DFT results

| Formula | Space group | Case | Functional | Remark | Result |
|---|---|---|---|---|---|
| enargite-type copper selenophosphate | - | S atom occupying a Se lattice site (site 3 of 3), substituted fraction x = 1/16 | PET-MAD-S 1.6 (machine-learned potential) | - | substitution energy -0.3 eV |
| Ni2AuSn4 | R-3m, no. 166 | - | optB88-vdW | - | electronic DOS in a window of about ±0.4 eV centered on the Fermi energy 0.383 states/eV per atom |
| Ba3Ag2Zn4 | C2/m, no. 12 | - | r2SCAN | - | shortest interatomic contact 2.641 Å |
| MnPt2Se6 | - | As substituting for Se (next to 1 Mn and 2 Pt) in a sheet, 1 in 18 | PBEsol | doubtful: the moment doesn't fit the electron count, so bands are partly filled on this k-mesh | total spin magnetic moment of the cell 8.5 Bohr magnetons; largest local magnetic moment (spin contribution) 2.953 Bohr magnetons |
| Mg3La3Ir2Au | P-62m, no. 189 | (10-10) facet, 6.5-Å-thick slab | HSE06 | doubtful: it includes the strain energy of another functional's geometry | surface formation energy 1.0 J/m² |
| HfSn2GeO8 | Cmmm | (010) surface, 10.0 Å film | optB86b-vdW | - | electron affinity χ 5.9 eV |
| PtCoRh4Al6 | Amm2, no. 38 | - | GAM | doubtful: it includes the strain energy of another functional's geometry | formation energy -0.9 eV atom⁻¹ |
| CN | Pnnm, no. 58 | Ni atom occupying a N lattice site, substituted fraction x = 1/24 | PBEsol | - | substitution energy 4.3 eV |
| Ga2Al2BN5 | Imm2 | Si substituting for N (site 1 of 5), 10% Si | r2SCAN | - | calculated energy separation between the highest filled and lowest empty states 0.000 eV |
| ZrNb2MoS8 | P3m1, no. 156 | neutral antisite Mo on the Nb sublattice (site 2 of 2), supercell of 36 atoms | r²SCAN+rVV10 | - | degree of spin polarisation around E_F -17.69 % |
| vanadium(III) oxide (V2O3) | R-3, no. 148 | (11-20) facet, 7.2-Å-thick slab | r2SCAN | doubtful | VBM depth below vacuum 4.2 eV |
| Cd3Hg3S5Te | P3m1, no. 156 | neutral native Te interstitial, 36-atom supercell, referenced to the pure elements | SevenNet-l3i5 (machine-learned potential) | - | E_f 1.2 eV |
| CaY2ZrAs4 | P2/m | - | r2SCAN | - | cell parameter a 6.999 Å; lattice constant b 4.055 Å; unit-cell parameter c 7.074 Å |
| TaCo8 | I4/mmm, no. 139 | neutral missing Co atom (next to 11 Co and 1 Ta), Ta-rich limit, 27-atom supercell | PBEsol | - | E_f 2.1 eV |
| Ga3NP2 | I-4m2 | (100) surface, 5.5 Å film | SCAN | - | VBM depth below vacuum 5.2 eV |
| TiTa5Al2C4 | P3m1, no. 156 | Ge atom occupying an Al lattice site (next to 6 Al and 6 Ta), substituted fraction x = 1/8 | GAM | doubtful: it includes the strain energy of another functional's geometry | substitution energy 0.3 eV |
| Ga6AlP3As4 | Cm, no. 8 | neutral missing As atom (site 1 of 4), supercell of 42 atoms | r2SCAN | doubtful | total spin magnetic moment of the cell 0.333 Bohr magnetons; largest local magnetic moment (spin contribution) 0.053 Bohr magnetons |
| A15 Ti3Ir | Pm-3n, no. 223 | - | HSE12 | - | electronic DOS in a window of about ±0.4 eV centered on the Fermi energy 0.734 states/eV per atom |
| In6AlP5Sb2 | P1, no. 1 | - | HSE06 | - | calculated widest gap in the density of states around E_F 0.832 eV; calculated energy separation between the highest filled and lowest empty states 0.832 eV |
| ZrWSi | - | (001) film, roughly 8 angstroms thick, using the ordered phase's crystallographic axes, outermost zirconium atoms replaced by hafnium | MS1 | - | vacuum work function 4.3 eV |
| ordered Hg0.2Zn0.8Te | I-4m2, no. 119 | S atom occupying a Te lattice site (site 1 of 3), substituted fraction x = 1/25 | r2SCAN | - | cell parameter a 4.354 Å; unit-cell parameter c 31.04 Å; mean distance between the dopant and its 4 nearest neighbours 2.408 Å; relative variation of the volume per atom -1.413 % |
| indium bismuthide (InBi) | P-6m2, no. 187 | Hg atom occupying an In lattice site, substituted fraction x = 1/18 | HSE06 | doubtful: the cells may differ in a second way, such as a distortion that only some of them made, so their differences needn't come from the stated change | electronic DOS in a window of about ±0.4 eV centered on the Fermi energy 0.429 states/eV per atom |
| FeCo5 | P-3m1, no. 164 | (10-10) facet, 13.6-Å-thick slab | r2SCAN | doubtful: the cells may differ in a second way, such as a distortion that only some of them made, so their differences needn't come from the stated change | vacuum work function 4.8 eV |
| B20 RuGe | P213, no. 198 | Cl atom occupying a Ge lattice site, 6.25% Cl-doped | r2SCAN | - | cell parameter a 4.875 Å; mean distance between the dopant and its 13 nearest neighbours 2.882 Å; relative variation of the volume per atom 1.298 % |
| Mo3B4 | Immm, no. 71 | - | optPBE-vdW | doubtful: it includes the strain energy of another functional's geometry | formation energy -0.4 eV atom⁻¹ |
| SrCuCrS3 | P21/m, no. 11 | - | PBEsol | - | polycrystalline shear modulus in the Voigt-Reuss-Hill approximation 35.78 GPa; VRH Young's modulus 90.90 GPa; largest local magnetic moment (spin contribution) 2.709 Bohr magnetons; ν_VRH 0.270 |
| Ca4Sn2N | - | (001) film, approximately 7 Å thick, indexed in the unit cell of the ordered structure | LDA | - | electronic DOS in a window of about ±0.2 eV centered on the Fermi energy 0.607 states/eV per atom |
| Hf3VAl2C2 | P3m1, no. 156 | (11-20) facet, 6.3-Å-thick slab | PBEsol | - | surface formation energy 2.4 J/m² |
| Nb3WSeTe7 | Cm | Sb substituting for Se, 1 in 4 | r²SCAN+rVV10 | doubtful: the cells may differ in a second way, such as a distortion that only some of them made, so their differences needn't come from the stated change | electronic DOS in a window of about ±0.4 eV centered on the Fermi energy 0.595 states/eV per atom |
| Zr4InSiC2 | P-6m2, no. 187 | (11-20) facet, 6.6-Å-thick slab | r2SCAN | - | surface formation energy 1.9 J/m² |
| IrPTe | P21/c, no. 14 | - | SevenNet-l3i5 (machine-learned potential) | - | volume 20 A^3/atom |
| Ca4Y3ScTe8 | R-3m | La substituting for Y, 1 in 6 | r2SCAN | - | electronic DOS in a window of about ±0.4 eV centered on the Fermi energy 0.492 states/eV per atom |